Simulation summary

Compound	System	Theory	Remark	Bond-breaking enthalpy at 298 K [kJ mol⁻¹]
gas-phase reaction Cu(allyl) → Cu + allyl	-	CCSD(T)//PBE0-D3(BJ)	not checked against measurements; the program warned about an electronic state	189.8
gas-phase reaction Ru(CO)4(N2) → Ru(CO)4 + N2	-	PBE0-D3(BJ)	this method missed its lab check	36.1
the gas-phase reaction ZnMe(O2CH) → ZnMe + O2CH	-	CCSD(T)//PBE0-D3(BJ)	not checked against measurements; a large T1 diagnostic; the program warned about an electronic state	471.0
gas-phase reaction NiCl2(thf) → NiCl2 + THF	thf: tetrahydrofuran	CCSD(T)//PBE0-D3(BJ)	the program warned about an electronic state	107.8
the gas-phase reaction Ag(guan) → Ag + guan	guan: N,N'-diisopropyl-2-dimethylamidoguanidinato	CCSD(T)//PBE0-D3(BJ)	not checked against measurements; the program warned about an electronic state	199.0